Computed values

| compound | system | method | remark | result |
|---|---|---|---|---|
| O-site vacancy in a low-density amorphous InGaZnO4 model (4.75 g/cm³) | EF at CBM, ½O2 as reference state, 168-atom structure no. 1 | HISS | a learned potential made the glass; not checked against measurements | formation energy of the most favorable site in the +2 charge state 3.91 eV; formation energy of the most favorable site in the 0 charge state 2.72 eV |
| an O vacancy in amorphous In-Zn oxide (In:Zn = 1:5) | 150-atom sample no. 4, Fermi level at the conduction band minimum, against ½O2 | r2SCAN | a learned potential made the glass; not checked against measurements; corrected for the glass's own relaxation | formation energy of the most favorable site in the +2 charge state 1.53 eV |
| oxygen vacancy in amorphous In–Ga–Zn–O (In:Ga:Zn = 4:1:1) | EF at CBM, ½O2 as reference state, 174-atom structure no. 2 | DD-PBE0 | a learned potential made the glass; not checked against measurements | formation energy of the most favorable site in the 0 charge state 2.39 eV |
| hydrogen interstitial defect in a-In-Zn-O, In/Zn = 1/1 | EF at CBM, ½H2 as reference state, 162-atom structure no. 7 | r2SCAN | a learned potential made the glass; not checked against measurements | formation energy of the most favorable site in the +1 charge state -1.54 eV; E_form at the most stable site (q = -1, hydride only for q = -1) 0.99 eV |
| hydrogen interstitial defect in a-Ga-Zn-O, Ga/Zn = 2/1 | EF at CBM, ½H2 as reference state, 168-atom structure no. 4 | HSE06 | a learned potential made the glass; not checked against measurements; includes a lasting rearrangement of the glass | E_form at the most stable site (OH beside 2 trapped e⁻, q = -1) 0.03 eV |
| hydrogen interstitial in a-Ga2O3 | EF at CBM, ½H2 as reference state, 180-atom structure no. 7 | r2SCAN | a learned potential made the glass; not checked against measurements; includes a lasting rearrangement of the glass | E_form at the most stable site (OH beside 2 trapped e⁻, q = -1) -0.24 eV |
| interstitial H in amorphous In-Ga-Zn oxide (In:Ga:Zn = 10:1:1) | 177-atom sample no. 4, Fermi level at the conduction band minimum, against ½H2 | HSE06 (relaxed in HSE06) | a learned potential made the glass; not checked against measurements | formation energy of the most favorable site in the +1 charge state -1.49 eV; E_form at the most stable site (q = -1, hydride only for q = -1) 0.65 eV; E_form at the most stable site (OH beside 2 trapped e⁻, q = -1) 0.21 eV |
| V_O in a-Ga-Zn-O (Ga:Zn = 1:1) | EF at CBM, ½O2 as reference state, 162-atom structure no. 6 | HSE06 | a learned potential made the glass; not checked against measurements | formation energy of the most favorable site in the +2 charge state 3.45 eV; formation energy of the most favorable site in the 0 charge state 2.77 eV |
| oxygen vacancy in amorphous In–Ga–Zn–O (In:Ga:Zn = 5:1:3) | EF at CBM, ½O2 as reference state, 168-atom structure no. 5 | DD-PBE0 | a learned potential made the glass; not checked against measurements | formation energy of the most favorable site in the +2 charge state 2.14 eV |
| oxygen vacancy in amorphous In–Ga–Zn–O (In:Ga:Zn = 1:2:1) | EF at CBM, ½O2 as reference state, 171-atom structure no. 7 | r2SCAN | a learned potential made the glass; not checked against measurements | formation energy of the most favorable site in the +2 charge state 2.15 eV; formation energy of the most favorable site in the 0 charge state 2.93 eV |
| hydrogen interstitial in a-In2O3 | average over samples, Fermi energy at the conduction band bottom, with respect to ½H2 | HSE06 | a learned potential made the glass; not checked against measurements | formation energy of the most favorable site in the +1 charge state -1.68 eV; E_form at the most stable site (q = -1, hydride only for q = -1) 1.09 eV |
| oxygen vacancy in amorphous In–Ga–Zn–O (In:Ga:Zn = 1:4:1) | EF at CBM, ½O2 as reference state, 174-atom structure no. 3 | DD-PBE0 | a learned potential made the glass; not checked against measurements | formation energy of the most favorable site in the +2 charge state 3.95 eV; formation energy of the most favorable site in the 0 charge state 2.74 eV |
| interstitial H in amorphous In-Ga-Zn oxide (In:Ga:Zn = 1:3:6) | 154-atom sample no. 6, Fermi level at the conduction band minimum, against ½H2 | HSE06 | a learned potential made the glass; not checked against measurements | formation energy of the most favorable site in the +1 charge state -0.66 eV; E_form at the most stable site (q = -1, hydride only for q = -1) 0.55 eV; E_form at the most stable site (OH beside 2 trapped e⁻, q = -1) -0.11 eV |
| V_O in a-Ga-Zn-O (Ga:Zn = 1:2) | EF at CBM, ½O2 as reference state, 156-atom structure no. 1 | HSE06 (relaxed in HSE06) | a learned potential made the glass; not checked against measurements | formation energy of the most favorable site in the +2 charge state 2.99 eV; formation energy of the most favorable site in the 0 charge state 2.73 eV |
| interstitial H in amorphous In-Zn oxide (In:Zn = 1:3) | 153-atom sample no. 4, Fermi level at the conduction band minimum, against ½H2 | HSE06 (relaxed in HSE06) | a learned potential made the glass; not checked against measurements; includes a lasting rearrangement of the glass | E_form at the most stable site (OH beside 2 trapped e⁻, q = -1) 1.01 eV |
| H interstitial in 2:1:2 (In:Ga:Zn) amorphous In-Ga-Zn oxide | average over samples, Fermi energy at the conduction band bottom, with respect to ½H2 | HSE06 | a learned potential made the glass; not checked against measurements | formation energy of the most favorable site in the +1 charge state -1.30 eV; E_form at the most stable site (q = -1, hydride only for q = -1) 0.85 eV |